Calculated properties

With HSE, we obtain for the (Ni_i + N_Si) complex in elemental silicon (Si) (net spin 0 μB at charge +1 and 1 μB at charge 0, in a metastable form at charge 0) (remark: a lower electronic state was found; such barriers missed their lab check, and real ones can be far lower) a Marcus barrier for electron capture in charge state +1 of 0.17 eV, a classical barrier for hole capture at charge state 0 (configuration-coordinate diagram) of 0.00 eV and a Marcus barrier for hole capture in charge state 0 of 0.01 eV. Calculations on B on Si's site next to Si on N's site in beta-Si3N4 in P63/m (on the N site with 3 Si neighbours at a mean 1.73 Å, net spin 0 μB at charge +2 and 1 μB at charge +1) with HISS (remark: such barriers missed their lab check, and real ones can be far lower) yield a Marcus barrier for electron capture in charge state +2 of 1.46 eV, a classical barrier for hole capture at charge state +1 (configuration-coordinate diagram) of 0.11 eV and a Marcus barrier for hole capture in charge state +1 of 0.03 eV. With HISS, we obtain for F on O's site next to Mg on Si's site in α-quartz SiO2 in P3221 (net spin 1 μB at charge 0 and 0 μB at charge -1) (remark: the carrier changes its orbital on the way; such barriers missed their lab check, and real ones can be far lower) a Marcus barrier for hole capture in charge state -1 of 0.17 eV. Calculations on a Sn_Y center in C-type yttrium(III) oxide (on the Y site with 6 O neighbours at a mean 2.28 Å, net spin 0 μB at charge -1 and 1 μB at charge -2) with r²SCAN (remark: one charge is never the lowest (negative U); the host also self-traps holes; from an extrapolated curve; such barriers missed their lab check, and real ones can be far lower) yield a Marcus barrier for hole capture in charge state -2 of 2.34 eV.